Simulation summary

Formula, Space group, Case, Theory, Result
CdZnGa4O8, F-43m, -2.4% uniaxial strain along [110], DFT (PBEsol), strain energy Es 3.856 meV atom⁻¹; axial stress under uniaxial loading (tensile positive) -4.549 GPa
cobalt monoboride, No. 62, "uniaxially strained by -3.6% along [100], zero transverse strain", SevenNet-l3i5 (machine-learned potential), strain energy Es 13.56 meV atom⁻¹; axial stress under uniaxial loading (tensile positive) -16.38 GPa
SnGeTe₂, No. 166, -1% [112̄0] uniaxial strain, DFT (PBEsol), strain energy Es 0.608 meV atom⁻¹; axial stress under uniaxial loading (tensile positive) -0.624 GPa
CoMn, No. 221, -1.5% (111) biaxial strain, PET-OMat-S (machine-learned potential), strain energy Es 6.077 meV atom⁻¹; average in-plane stress (tensile positive) -5.819 GPa